1. intermetallic TiW$_{5}$ (P-3m1): PBEsol product of resistivity and electron mean free path along the c direction 10.42 10⁻¹⁶ Ω m²
2. Ba1 Si1 Sn1 Zn2 (I4mm): PBEsol product of resistivity and electron mean free path along the c direction 37.50 10⁻¹⁶ Ω m²
3. Ti2Ge (P4/nmm): PBEsol product of resistivity and electron mean free path along the c direction 27.03 10⁻¹⁶ Ω m²
4. barium hafnium ruthenium arsenide (BaHfRuAs$_{2}$) (I-4m2): r2SCAN product of resistivity and electron mean free path along the c direction 84.93 10⁻¹⁶ Ω m²
5. Cu3Ge (I4/mmm): PBEsol (remark: doubtful: two programs disagree under PBEsol) product of resistivity and electron mean free path along the c direction 12.52 10⁻¹⁶ Ω m²
6. intermetallic ZnAl (R-3m): BEEF-vdW product of resistivity and electron mean free path along the c direction 6.108 10⁻¹⁶ Ω m²
7. TiNiSi (P4/nmm): r2SCAN product of resistivity and electron mean free path along the c direction 20.91 10⁻¹⁶ Ω m²
8. As2 In3 N1 (P3m1), +3% strain along [0001], no Poisson relaxation: PBEsol product of resistivity and electron mean free path along the c direction 160.6 10⁻¹⁶ Ω m², total energy per atom referenced to zero strain 8.403 meV atom⁻¹, uniaxial stress (+ tensile, − compressive) 3.740 GPa
9. LaHf2Zn (P4/mmm): r2SCAN product of resistivity and electron mean free path along the c direction 22.13 10⁻¹⁶ Ω m²
10. zirconium carbide (Zr$_{3}$C$_{2}$) (R-3m), lattice fixed to that of Ta$_{3}$C$_{2}$: PBEsol product of resistivity and electron mean free path along the c direction 14.19 10⁻¹⁶ Ω m²
11. Ca2 P1 Si1 Sn2 (P4mm): r2SCAN product of resistivity and electron mean free path along the c direction 56.47 10⁻¹⁶ Ω m²
12. intermetallic V$_{2}$Ag$_{3}$Zn (P4/mmm): PBEsol (remark: not the ground state; doubtful) product of resistivity and electron mean free path along the c direction 12.59 10⁻¹⁶ Ω m²